## hydroxylated m-HfO2(-111), 2.3 terminal OH nm⁻² and 2.3 bridging OH nm⁻², ordered monolayer of the silanetriol C12H28O3Si (O-H* + R-Si(OH)3 → O-Si(OH)2R* + H2O, R = dodecyl), surface density 2.29 molecules per nm², 1 in each cell
BEEF-vdW on rev-vdW-DF2 geometries results
remark: this kind of calculation missed its lab check; such changes were mostly too negative; the silanes aren't cross-linked; protons moved, so the layer isn't quite the equation's product; includes a rearrangement of the surface
ΔWF upon coating (vacuum-level offset, band bending not included): -1.30 eV

## clean rutile GeO2 (110) surface, ordered monolayer of the thiol C18H38S (R-SH → RS* + H*, R = octadecyl, H* on a surface anion), surface density 4.2 molecules per nm², 3 in each cell
r²SCAN+rVV10 on rev-vdW-DF2 geometries results
remark: this kind of calculation missed its lab check; sensitive to the slab's thickness; such changes were mostly too negative; not every molecule is bonded to the surface; protons moved, so the layer isn't quite the equation's product
ΔWF upon coating (vacuum-level offset, band bending not included): -1.53 eV

## pristine Cu(100), ordered monolayer of the thiol C11H25NS (R-SH → RS* + ½ H2, R = 11-aminoundecyl), surface density 5.26 molecules per nm², 2 in each cell
optB88-vdW on rev-vdW-DF2 geometries results
remark: this kind of calculation missed its lab check; without the metal adatoms that real thiolates bind; such changes were mostly too negative; noisy by about 0.05 eV
ΔΦ: -2.36 eV

## pristine Rh(111), ordered monolayer of the phosphonic acid C4H11O3P (R-PO(OH)2 → RPO3* + H2, R = butyl), surface density 4.6 molecules per nm², 2 in each cell
BEEF-vdW on rev-vdW-DF2 geometries results
remark: this kind of calculation missed its lab check; such changes were mostly too negative
ΔΦ: -0.90 eV

## bare tetragonal SrTiO3(001), TiO2-ended, ordered monolayer of the alcohol C10H5F17O (R-OH → RO* + H*, R = 1H,1H,2H,2H-perfluorodecyl, H* on a surface anion), 2.2 molecules per nm², 2 per cell
optB88-vdW on rev-vdW-DF2 geometries results
remark: this kind of calculation missed its lab check; such changes were mostly too negative
ΔWF upon coating (vacuum-level offset, band bending not included): 0.07 eV

## anatase-type TiO2 with a clean exposed (101) plane, ordered monolayer of the carboxylic acid C7H5F9O2 (R-COOH → RCOO* + H*, R = 1H,1H,2H,2H-perfluorohexyl, H* on a surface anion), surface density 2.07 molecules per nm², 2 in each cell
BEEF-vdW on rev-vdW-DF2 geometries results
remark: this kind of calculation missed its lab check; such changes were mostly too negative
ΔWF upon coating (vacuum-level offset, band bending not included): -0.40 eV

## bare Ni(111), ordered monolayer of the phosphonic acid C11H25O3P (R-PO(OH)2 → RPO3H* + ½ H2, R = undecyl), 4.81 molecules per nm², 1 per cell
r²SCAN+rVV10 on rev-vdW-DF2 geometries results
remark: this kind of calculation missed its lab check; such changes were mostly too negative
ΔΦ: -1.21 eV

## bare (0001) surface of θ-TaN ending in an Ta layer, ordered monolayer of the carboxylic acid C11H5F17O2 (R-COOH → RCOO* + ½ H2, R = 1H,1H,2H,2H-perfluorodecyl), surface density 2.69 molecules per nm², 1 in each cell
optB88-vdW on rev-vdW-DF2 geometries results
remark: this kind of calculation missed its lab check; such changes were mostly too negative; noisy by about 0.05 eV; a carboxylate has bent over, and binds through its carbon too
ΔΦ: -1.00 eV

## bare AlN(10-10), ordered monolayer of the amine C8H19N (R-NH2 → RNH2*, R = octyl), 4.32 molecules per nm², 2 per cell
rev-vdW-DF2 results
remark: this kind of calculation missed its lab check; such changes were mostly too negative; protons moved, so the layer isn't quite the equation's product
ΔWF upon coating (vacuum-level offset, band bending not included): -0.30 eV

## bare Re(0001), ordered monolayer of the thiol C6H6S (R-SH → RS* + ½ H2, R = phenyl), 4.36 molecules per nm², 2 per cell
rev-vdW-DF2 results
remark: this kind of calculation missed its lab check; such changes were mostly too negative
ΔΦ: -1.72 eV

## bare Ir(111), ordered monolayer of the carboxylic acid C11H5F17O2 (R-COOH → RCOO* + ½ H2, R = 1H,1H,2H,2H-perfluorodecyl), 2.24 molecules per nm², 1 per cell
rev-vdW-DF2 results
remark: this kind of calculation missed its lab check; such changes were mostly too negative
ΔΦ: -1.04 eV

## uncoated RuAl(110) substrate, ordered monolayer of the alcohol C18H38O (R-OH → RO* + ½ H2, R = octadecyl), surface density 3.19 molecules per nm², 2 in each cell
optB88-vdW on rev-vdW-DF2 geometries results
remark: this kind of calculation missed its lab check; r2SCAN+rVV10's magnetism here may be an artefact; such changes were mostly too negative; noisy by about 0.05 eV
ΔΦ: -1.55 eV

## clean β-Ga2O3(010), ordered monolayer of the alcohol C10H5F17O (R-OH → RO* + H*, R = 1H,1H,2H,2H-perfluorodecyl, H* on a surface anion), surface density 2.91 molecules per nm², 2 in each cell
r²SCAN+rVV10 on rev-vdW-DF2 geometries results
remark: this kind of calculation missed its lab check; such changes were mostly too negative
ΔWF upon coating (vacuum-level offset, band bending not included): -0.15 eV

## bare hexagonal La2O3(0001), ordered monolayer of the sulfonic acid C12H26O3S (R-SO3H → RSO3* + H*, R = dodecyl, H* on a surface anion), 3.74 molecules per nm², 2 per cell
r²SCAN+rVV10 on rev-vdW-DF2 geometries results
remark: this kind of calculation missed its lab check; such changes were mostly too negative; includes a rearrangement of the surface
ΔWF upon coating (vacuum-level offset, band bending not included): -1.08 eV

## pristine Co(0001), ordered monolayer of the phosphonic acid C6H6F9O3P (R-PO(OH)2 → RPO3H* + ½ H2, R = 1H,1H,2H,2H-perfluorohexyl), surface density 2.72 molecules per nm², 1 in each cell
BEEF-vdW on rev-vdW-DF2 geometries results
remark: this kind of calculation missed its lab check; such changes were mostly too negative
ΔΦ: -0.96 eV

## uncoated GaN(10-10) substrate, ordered monolayer of the alcohol C18H38O (R-OH → RO* + H*, R = octadecyl, H* on a surface anion), surface density 3.04 molecules per nm², 1 in each cell
optB88-vdW on rev-vdW-DF2 geometries results
remark: this kind of calculation missed its lab check; such changes were mostly too negative
ΔWF upon coating (vacuum-level offset, band bending not included): -0.17 eV

## bare Ta(110), ordered monolayer of the thiol C12H23F3S (R-SH → RS* + ½ H2, R = 12,12,12-trifluorododecyl), 4.35 molecules per nm², 1 per cell
rev-vdW-DF2 results
remark: this kind of calculation missed its lab check; such changes were mostly too negative
ΔΦ: -1.12 eV

## pristine Ti(0001), ordered monolayer of the carboxylic acid C11H5F17O2 (R-COOH → RCOO* + ½ H2, R = 1H,1H,2H,2H-perfluorodecyl), surface density 2.25 molecules per nm², 1 in each cell
BEEF-vdW on rev-vdW-DF2 geometries results
remark: this kind of calculation missed its lab check; r2SCAN+rVV10's magnetism here may be an artefact; such changes were mostly too negative; a carboxylate has bent over, and binds through its carbon too; without spin, though the layer may be magnetic
ΔΦ: -0.83 eV

## pristine Nb(110), ordered monolayer of the phosphonic acid C18H39O3P (R-PO(OH)2 → RPO3H* + ½ H2, R = octadecyl), surface density 3.72 molecules per nm², 2 in each cell
optB88-vdW on rev-vdW-DF2 geometries results
remark: this kind of calculation missed its lab check; such changes were mostly too negative; noisy by about 0.05 eV
ΔΦ: -1.98 eV

## alpha-phase Al2O3 with a clean exposed (1-102) plane, ordered monolayer of the carboxylic acid C5H10O2 (R-COOH → RCOO* + H*, R = butyl, H* on a surface anion), surface density 4.11 molecules per nm², 1 in each cell
r²SCAN+rVV10 on rev-vdW-DF2 geometries results
remark: this kind of calculation missed its lab check; such changes were mostly too negative
ΔWF upon coating (vacuum-level offset, band bending not included): -1.46 eV

## Si(111), with one OH on each top Si atom, ordered monolayer of the aminosilane C10H17NSi (O-H* + R-SiMe2(NMe2) → O-SiMe2R* + HNMe2, R = phenyl), 3.13 molecules per nm², 2 per cell
optB88-vdW on rev-vdW-DF2 geometries results
remark: this kind of calculation missed its lab check; such changes were mostly too negative; includes a rearrangement of the surface
ΔWF upon coating (vacuum-level offset, band bending not included): -0.30 eV

## pristine Pt(111), ordered monolayer of the sulfonic acid C12H26O3S (R-SO3H → RSO3* + ½ H2, R = dodecyl), surface density 3.75 molecules per nm², 1 in each cell
BEEF-vdW on rev-vdW-DF2 geometries results
remark: this kind of calculation missed its lab check; such changes were mostly too negative
ΔΦ: -0.06 eV

## clean rutile SnO2 (110) surface, ordered monolayer of the phosphonic acid C11H25O4P (R-PO(OH)2 → RPO3H* + H*, R = 11-hydroxyundecyl, H* on a surface anion), surface density 4.66 molecules per nm², 2 in each cell
rev-vdW-DF2 results
remark: this kind of calculation missed its lab check; sensitive to the slab's thickness; such changes were mostly too negative; not every molecule is bonded to the surface; a proton has passed between the heads, so the equation gives their average form
ΔWF upon coating (vacuum-level offset, band bending not included): -1.02 eV

## uncoated NiAl(110) substrate, ordered monolayer of the carboxylic acid C12H22O2 (R-COOH → RCOO* + ½ H2, R = undec-10-enyl), surface density 4.33 molecules per nm², 1 in each cell
rev-vdW-DF2 results
remark: this kind of calculation missed its lab check; such changes were mostly too negative
ΔΦ: -1.48 eV